According to optB88-vdW//rev-vdW-DF2, the reaction cyclo[CH2CH2CH2CHCH2CH2CHCH]* → cod* + H* on Rh(100) (cod: 1,5-cyclooctadiene) (remark: not checked against measurements) has a reaction energy for separately adsorbed reactants and products of -0.29 eV.

According to rev-vdW-DF2, the reaction (Cp)* → cyclo[CCHCHCHCH]* + H* on Ir(111) precovered with 3.9 N per nm² (supercell area of 1.03 nm²) (remark: not checked against measurements) has a reaction energy for separately adsorbed reactants and products of 0.64 eV.

At the HSE06-D3(BJ)//r²SCAN+rVV10 level, the etch step (*O)(*Si)(*SiF)SiF + F(g) → (*O)(*Si)SiF2 + *SiF• (F• breaking the Si-Si dimer bond; O inserted in one of its back bonds) on Si(100) 2×1 with both atoms of every dimer bearing one F (1.18 nm² supercell) (remark: not checked against measurements) shows a reaction energy ΔEr from the isolated reactants to the product of -4.15 eV.

At the rev-vdW-DF2 level, the reaction N2H4* → 2 NH2* on Mo(321) precovered with 1.2 PhEt per nm² (1.67 nm² cell, PhEt: ethylbenzene) (remark: not checked against measurements) shows a reaction energy for separately adsorbed reactants and products of -3.55 eV.

According to r²SCAN+rVV10//rev-vdW-DF2, the reaction Al(C2H5)2(acac)* → Al(C2H5)(acac)* + C2H5* on Al/Ru-terminated RuAl(110) (acac: acetylacetonate) (remark: this method puts whole depositions too far uphill; the slab's lower magnetic state isn't used) has a reaction energy for separately adsorbed reactants and products of -0.55 eV.

According to optB88-vdW//rev-vdW-DF2, the reaction CH2C(C)CH* → CH2CC* + CH* on Al-terminated D023-ZrAl3(110) (remark: not checked against measurements) has a reaction energy for separately adsorbed reactants and products of 0.49 eV.

According to RPBE//rev-vdW-DF2, the reaction Hf(NH3)Cp2Cl* → Hf(NH3)Cp2* + Cl* on Hf/N-terminated HfN(100) (remark: this method puts whole depositions too far uphill) has a reaction energy for separately adsorbed reactants and products of -0.07 eV.

According to r²SCAN+rVV10//rev-vdW-DF2, the dissociation of BHN(C(CH3)(NCH3))(CH3)* into Me-amd* and BH* on Ru(10-11) (Me-amd: N,N'-dimethylacetamidinate) (remark: not checked against measurements) has a reaction energy for separately adsorbed reactants and products of -0.17 eV.

According to optB88-vdW//rev-vdW-DF2, CH3F* → CH3* + F* on Al/Cu-terminated η2-CuAl(001) (axes b < c < a) (remark: not checked against measurements) has a reaction energy for separately adsorbed reactants and products of -2.78 eV.